Calculated properties

We ran r²SCAN molecular dynamics on the recoil ejection of O from the surface of initially clean W(110) with 7.1 O atoms added per nm² (one trajectory with 7.773 eV imparted along the outward normal to the topmost atom, O, held to the surface by 3 O-W bonds, 0.85 nm² surface cell at 0 K) and found that its magnetic moment within the O's atomic spheres (at 5.77 fs) is 0.00 μB, its magnetic moment within the O's atomic spheres (at 12.93 fs) is 0.00 μB, its magnetic moment within the O's atomic spheres (at 23.18 fs) is 1.07 μB, its magnetic moment within the O's atomic spheres (at 34.53 fs) is 1.26 μB and its magnetic moment within the O's atomic spheres (at 51.78 fs) is 1.39 μB.
We ran r²SCAN molecular dynamics on the recoil ejection of O from the surface of bare amorphous HfO2 (kick along the outward normal to the O atom, which has 2 O-Hf bonds to the surface and is outermost, 1.19 nm² cell at 0 K, one trajectory after a recoil of 10.46 eV) (remark: a learned potential made the glass) and found that its magnetic moment within the O's atomic spheres (at 63.8 fs) is 1.32 μB.
When the recoil ejection of O from the surface of α-cristobalite SiO2(101) with 4.9 Si-H per nm² (kick along the outward normal to the O atom, which has 2 O-Si bonds to the surface and lies 1.34 Å below the highest atom, 1.63 nm² cell at 0 K, one trajectory after a recoil of 12.53 eV) is calculated with r²SCAN molecular dynamics, the magnetic moment within the O's atomic spheres (at 74.47 fs) is 1.48 μB and the magnetic moment within the O's atomic spheres (at 101.75 fs) is 1.55 μB.